Simulation summary

| compound | case | theory | remark | result |
|---|---|---|---|---|
| gas-phase ion-pair formation e⁻ + SnCl(NMe2) → Sn(NMe2)⁺ + Cl⁻ + e⁻ | - | PBE0-D3(BJ)//ωB97X-D3(BJ) | not checked against measurements | thermochemical reaction threshold ΔE(0 K) 6.94 eV |
| a-InGaZnO4 cooled at a rate of 3 × 10¹² K/s | O atom (bonded to 2 In and 1 Ga; to 2 In, 1 Ga and 1 Zn without the defect; 2.77 Å from the defect) at an O vacancy (charge +2; the missing O was bonded to 3 In; nearest metals In at 1.9 Å, In at 2.3 Å, In at 2.3 Å, Ga at 3.0 Å and Ga at 3.5 Å) | HSE06 on r2SCAN geometries | such values missed their lab check; a learned potential made the glass | C_Q(¹⁷O) 4.21 MHz |
| amorphous oxide of Ga and Zn in the atomic ratio 1:1 | O atom (neighbours Ga at 1.93 Å (which has 4 O), Ga at 1.97 Å (5 O), Zn at 2.04 Å (5 O), Zn at 2.04 Å (4 O); 2.94 Å from the defect) at an O vacancy holding one H (charge +1; as H on metal; the missing O was bonded to 2 Ga and 2 Zn; nearest metals Zn at 1.8 Å, Zn at 2.0 Å, Ga at 2.5 Å, Zn at 3.0 Å and Ga at 3.0 Å) | HSE06 on r2SCAN geometries | such values missed their lab check; a learned potential made the glass | C_Q(¹⁷O) -3.05 MHz; quadrupolar asymmetry 0.73 |
| clean Si-Co-Si trilayer-terminated CoSi2(111) | S atom (bonded to H and C, and to Co of the surface) of intact adsorbed MeSH, adsorbed at an areal density of 0.91/nm² | r2SCAN ΔSCF on r2SCAN+rVV10 geometries | not checked against measurements | core-level S 2p3/2 binding-energy shift (relative to S bonded to H and C in gaseous MeSH, after adding the adsorbate-free surface's work function) -0.49 eV; initial-state part of the S 2p3/2 shift (relative to S bonded to H and C in gaseous MeSH, after adding the adsorbate-free surface's work function) 2.74 eV; final-state (screening) part of the S 2p3/2 shift (relative to S bonded to H and C in gaseous MeSH, after adding the adsorbate-free surface's work function) -3.23 eV |
| cyclopentadienyl (Cp) adlayer on Ir(211) | 1.09 nm² of surface per periodic cell | optB88-vdW//rev-vdW-DF2 | not checked against measurements | E_f per adsorbate at 0.9 nm⁻² (average, referenced to CH4(g) and H2(g)) 3.28 eV; E_f per adsorbate at 1.8 nm⁻² (average, referenced to CH4(g) and H2(g)) 3.39 eV; E_f per adsorbate at 2.7 nm⁻² (average, referenced to CH4(g) and H2(g)) 3.64 eV; E_f per adsorbate at 3.7 nm⁻² (average, referenced to CH4(g) and H2(g)) 4.22 eV |
| H2O(a) + I(a) → HI(a) + OH(a) on TaSi2(10-12) (Si-terminated) | - | harmonic transition-state theory on r2SCAN+rVV10//rev-vdW-DF2 | the same calculation in rev-vdW-DF2 missed its lab check on barriers | lg(k_rev/s⁻¹) at 300 °C, site-normalised, unit coverages 10.5 |
| amorphous oxide of In and Ga in the atomic ratio 3:1 | Ga atom (neighbours O at 1.86, 1.91 and 1.97 Å; H at 1.54 Å; nearest metal In at 3.15 Å; 1.54 Å from the defect) at interstitial H (charge -1; as H on metal; nearest metals Ga at 1.5 Å, Ga at 3.0 Å, In at 3.0 Å, Ga at 3.1 Å and Ga at 3.2 Å) | r2SCAN ΔSCF | not checked against measurements; a learned potential made the glass; usually not the lowest form at this charge; without the cell's charged background, about 0.2 eV higher per unit of positive charge | Ga 2p core-level binding energy shift relative to the Ga average in the defect-free film -0.19 eV |
| gas-phase reaction Sn(iBu)Cl3 → SnCl3 + iBu | - | a collision-limit estimate on r2SCAN-D4//PBE0-D3(BJ) | not checked against measurements | log₁₀ of the upper-bound high-pressure-limit rate coefficient in s⁻¹ at 200 °C -7.6; log₁₀ of the upper-bound high-pressure-limit rate coefficient in s⁻¹ at 300 °C -2.7; log₁₀ of the upper-bound high-pressure-limit rate coefficient in s⁻¹ at 400 °C 0.7 |